Computed values

HSE06 on r2SCAN geometries predicts that a Zn atom (bonded to 5 O; 3.51 Å from the defect) at interstitial H (charge -1; as H on metal; nearest metals Ga at 1.6 Å, Zn at 1.8 Å, Zn at 2.9 Å, Ga at 3.1 Å and Zn at 3.5 Å) in am-InGaZnO4 (remark: such values missed their lab check; a learned potential made the glass; usually not the lowest form at this charge; includes a lasting rearrangement of the glass) has a C_Q(⁶⁷Zn) of -9.5 MHz.